monoclinic Ba2 O6 Pu1 Ta1 (space group C2/m, monoclinic) / r2SCAN shifted to the HSE06 gap / calculated absorption onset relative to the band gap: 0.10 eV / direct absorption onset at α = 10 μm⁻¹: 2.84 eV / coefficient of direct absorption for 589 nm light: 0.00 per μm / ideal solar cell efficiency for a 0.5 μm thick absorber with direct absorption only: 9.5 %
orthorhombic Fe1 S1 Se1 (space group Pmn2₁, orthorhombic) / r2SCAN shifted to the HSE06 gap / calculated absorption onset relative to the band gap: 0.80 eV / direct absorption onset at α = 10 μm⁻¹: 2.62 eV / coefficient of direct absorption for 589 nm light: 0.00 per μm / ideal solar cell efficiency for a 0.5 μm thick absorber with direct absorption only: 7.2 %
TlAuCl3 (space group C2/m) / r2SCAN+rVV10 shifted to the HSE06 gap / calculated absorption onset relative to the band gap: 0.41 eV / direct absorption onset at α = 10 μm⁻¹: 2.25 eV / coefficient of direct absorption for 589 nm light: 0.55 per μm / ideal solar cell efficiency for a 0.5 μm thick absorber with direct absorption only: 15.9 %
Na3Bi2NpSe6 (space group C2/m) / r2SCAN+rVV10 shifted to the HSE06 gap / calculated absorption onset relative to the band gap: 0.41 eV / direct absorption onset at α = 10 μm⁻¹: 3.63 eV / coefficient of direct absorption for 589 nm light: 0.00 per μm / ideal solar cell efficiency for a 0.5 μm thick absorber with direct absorption only: 10.0 %
trigonal As2 Se5 Sn2 (space group P3̄m1, trigonal) / r2SCAN+rVV10 shifted to the HSE06 gap / calculated absorption onset relative to the band gap: 0.20 eV / direct absorption onset at α = 10 μm⁻¹: 0.57 eV / coefficient of direct absorption for 589 nm light: 79 per μm / ideal solar cell efficiency for a 0.5 μm thick absorber with direct absorption only: 5.7 %
monoclinic Br8 In2 Na1 Pa1 (space group P2/m, monoclinic) / r2SCAN+rVV10 shifted to the HSE06 gap / calculated absorption onset relative to the band gap: 0.23 eV / direct absorption onset at α = 10 μm⁻¹: 1.86 eV / coefficient of direct absorption for 589 nm light: 12 per μm / ideal solar cell efficiency for a 0.5 μm thick absorber with direct absorption only: 24.8 %
Sr3SiCl2 (space group Immm) / r2SCAN+rVV10 shifted to the HSE06 gap / calculated absorption onset relative to the band gap: 0.15 eV / direct absorption onset at α = 10 μm⁻¹: 1.16 eV / coefficient of direct absorption for 589 nm light: 25 per μm / ideal solar cell efficiency for a 0.5 μm thick absorber with direct absorption only: 9.5 %
triclinic Cl8 In2 K1 Ta1 (space group P1̄, triclinic) / r2SCAN+rVV10 shifted to the HSE06 gap / calculated absorption onset relative to the band gap: 0.29 eV / direct absorption onset at α = 10 μm⁻¹: 1.80 eV / coefficient of direct absorption for 589 nm light: 16 per μm / ideal solar cell efficiency for a 0.5 μm thick absorber with direct absorption only: 22.9 %
monoclinic Ba2 P2 Si1 (space group P2₁/c, monoclinic) / r2SCAN+rVV10 shifted to the HSE06 gap / calculated absorption onset relative to the band gap: 0.37 eV / direct absorption onset at α = 10 μm⁻¹: 1.79 eV
rhombohedral Li1 Pa1 S6 Sb2 (space group R3, rhombohedral) / r2SCAN+rVV10 shifted to the HSE06 gap / calculated absorption onset relative to the band gap: 0.05 eV / direct absorption onset at α = 10 μm⁻¹: 2.62 eV / coefficient of direct absorption for 589 nm light: 0.00 per μm / ideal solar cell efficiency for a 0.5 μm thick absorber with direct absorption only: 14.9 %
rhombohedral Bi1 Co3 Mg1 O8 (space group R3̄m, rhombohedral) / r2SCAN+U shifted to the HSE06 gap / calculated absorption onset relative to the band gap: 0.64 eV / direct absorption onset at α = 10 μm⁻¹: 2.70 eV / coefficient of direct absorption for 589 nm light: 3.3 per μm / ideal solar cell efficiency for a 0.5 μm thick absorber with direct absorption only: 14.3 %
VSe2 (space group P-6m2) / r2SCAN+rVV10 shifted to the HSE06 gap / calculated absorption onset relative to the band gap: 0.26 eV / direct absorption onset at α = 10 μm⁻¹: 1.51 eV / coefficient of direct absorption for 589 nm light: 39 per μm / ideal solar cell efficiency for a 0.5 μm thick absorber with direct absorption only: 17.2 %